r2SCAN+rVV10 run on ZnO(10-10) (wurtzite), hydroxylated, with 3.0 terminal OH/nm², 3.0 bridging OH/nm² and 3.0 H2O/nm², surface O atom (bonded to 3 Zn, and to B of the adsorbate; 1.5 Å below the adsorbate-free surface's top heavy atom) beside the adsorbed product of the step O-H* + BCl3 → O-BCl2* + HCl, surface concentration Γ = 0.75 nm⁻² (remark: the product may have lower forms) finished: shortest O–Zn bond = 2.05 Å, largest bonded O–Zn distance = 2.08 Å, bond length between surface O and adsorbate B = 1.44 Å